First-principles data

| Crystal | Space group | Case | Functional | Remark | Result | expt. |
|---|---|---|---|---|---|---|
| (010)-oriented Cl₆K₅Rb surface | C2/m, No. 12 | thickness t = 13.4 Å | PBE | doubtful: it includes the strain energy of another functional's geometry | surface formation energy 0.26 J/m² | - |
| AlHf₂ORbS₅ | Amm2, No. 38 | - | PBE | - | mean atomic volume 23.2 Å³ per atom | - |
| SeTeW | P6̄m2, No. 187 | indium substituting for tungsten (InW) (next to 6 Se), substitution level 1/8 | vdW-DF-C09 | doubtful: it includes the strain energy of another functional's geometry | substitution energy E_sub 2.80 eV | - |
| MoN₂Ti | P6̄m2, No. 187 | - | PBEsol | - | cell parameter a 3.495 Å; c-axis lattice parameter 4.218 Å; theoretical density 6.395 g/cm³; mean nearest-neighbor separation 2.018 Å; smallest interatomic separation 2.018 Å | - |
| SiO2 | - | (0001) film, about 9 Å thick | HSE06@PBE | - | calculated energy gap 5.64 eV | - |
| (010)-oriented AlGaLi₂O₄ surface | C2/m, No. 12 | thickness t = 5.7 Å | PBE | doubtful: it includes the strain energy of another functional's geometry | surface formation energy 1.58 J/m² | - |
| CaMgTe2 | P3m1 | neutral Mg interstitial, under +1.2% of biaxial strain in the (0001) plane, 36-atom cell | HSE06@PBE | - | calculated largest energy gap near the Fermi level 1.544 eV; calculated energy of the lowest unoccupied state relative to the highest occupied state 0.803 eV | - |
| (112̄0)-oriented In₃P₂Sb surface | P3m1, No. 156 | thickness t = 6.5 Å | LDA | - | IP 5.12 eV | - |
| InAl4P3As2 | Cm | neutral Al interstitial, 30-atom cell, from the pure elements | r2SCAN | - | defect formation enthalpy ΔHf 3.47 eV | - |
| (110)-oriented CCr₂NNb₂ surface | P4mm, No. 99 | thickness t = 8.5 Å | RPBE | doubtful | N(E) within ~0.2 eV of EF 0.615 states/eV per atom | - |
| (001)-oriented orthorhombic calcium chloride surface | Pnnm, No. 58 | thickness t = 4.1 Å | rSCAN | - | IP 8.38 eV | - |
| C₅GeSi₄Sn₂ | Cm, No. 8 | neutral carbon vacancy (VC) (site 4 of 5), 36 atoms per supercell | r2SCAN+D3(BJ)-ATM+SOC | - | N(E) within ~0.4 eV of EF 0.028 states/eV per atom | - |
| (101̄0)-oriented PtTe surface | P6₃/mmc, No. 194 | thickness t = 18.3 Å | PBE | - | N(E) within ~0.2 eV of EF 0.535 states/eV per atom | - |
| (112̄0)-oriented HgMg₃S₂Te₂ surface | P3m1, No. 156 | thickness t = 6.5 Å | WC | - | CBM depth below vacuum 3.49 eV | - |
| ordered ZrSe₁.₅S₀.₅ | P2₁, No. 4 | - | HSE06 | - | calculated energy gap 1.12 eV | - |
| (010)-oriented GdGe₂Y surface | Amm2, No. 38 | thickness t = 4.3 Å | r2SCAN | - | surface formation energy 1.69 J/m² | - |
| HfO₈TiV₂ | C222, No. 21 | - | TPSS | - | N(E) within ~0.4 eV of EF 0.419 states/eV per atom; spin polarization P close to the Fermi level 95.55 %; largest atomic spin magnetic moment 0.996 μ_B | - |
| chalcopyrite AGSe | I4̄2d, No. 122 | - | PBEsol | - | cell parameter a 5.926 Å; c-axis lattice parameter 11.15 Å | a = 5.985, c = 10.9 Å (chalcopyrite, 298 K) |
| Ba2ZrRuO6 | C2/m | - | LDA | doubtful | mean atomic volume 13.5 Å³ per atom | - |
| BaCaO₆Ti₂ | P4/mmm, No. 123 | - | r2SCAN | - | E_mix (ref. BaTiO₃ and CaTiO₃, both Pm3̄m) 11.80 meV per atom | - |
| AlGaIn₂N₄ | I4̄, No. 82 | neutral aluminum vacancy (VAl), 32 atoms per supercell | PBEsol | - | average outward movement of the atoms coordinating the defect site 0.255 Å; maximum displacement of a host atom from its unrelaxed position 0.255 Å | - |
| ordered InTe₀.₅S₀.₅ | - | sheet | MACE-MPA-0 (machine-learned potential) | - | mixing enthalpy ΔH_mix with respect to InS and InTe in the same 2D structure 15.03 meV per atom | - |
| (0001)-oriented Bi₂CaMg₂ surface | P3̄m1, No. 164 | thickness t = 22.8 Å | PBE | - | IP 3.75 eV | - |
| CSi₂ | Fddd, No. 70 | - | PBEsol | - | N(E) within ~0.4 eV of EF 0.220 states/eV per atom | - |